At the HSE06 level, Rb2TlCrBr6 (space group P21/c) shows a theoretical bandgap energy of 2.57 eV.
According to r2SCAN shifted to the HSE06 gap, PbBa₂ (space group Pnma) has a refractive index for 589 nm light polarised parallel to the a-axis of 3.16, a b-axis refractive index at 589 nm of 3.01 and an index of refraction for c-polarized light (589 nm) of 2.88.
At the r2SCAN level, Nd₂NCl₃ (space group Pbcn) shows a hole eff. mass (c direction) of 2.4 m0, a hole effective mass along the a axis of 2.8 m0 and an effective hole mass parallel to b of 3.6 m0.
According to r2SCAN, Zn₂AgLa₈ (space group C2/m) has an average La Bader charge of 0.62 e, an average Ag Bader charge of -1.72 e and an average Zn Bader charge of -1.61 e.
At the r2SCAN level, the 121Sb Mössbauer spectrum of pyrochlore AgSbO₃ shows a δ(Sb) relative to InSb of 8.78 mm/s, a Sb Mössbauer quadrupole coupling constant e²qQ of 0.36 mm/s, an electric field gradient Vzz at Sb of -0.83 ×10²¹ V/m² and an antimony electric field gradient (EFG) asymmetry parameter of 0.00.
At the r2SCAN+rVV10 level, AmCrO₆ (space group C2) shows an average Cr Bader charge of 2.19 e, an average Am Bader charge of 2.61 e and an average O Bader charge of -0.80 e.
At the HSE06 level, Ba2GaAsO (space group P21/m) shows a theoretical bandgap energy of 0.33 eV.
At the r2SCAN level, Bi₃SnRh₄Sr₂ (space group P4̄m2) shows a C11 of 121 GPa, a C12 of 57.8 GPa, a C13 of 81.7 GPa, a C33 of 123 GPa, a C44 of 25.0 GPa and a C66 of 19.5 GPa.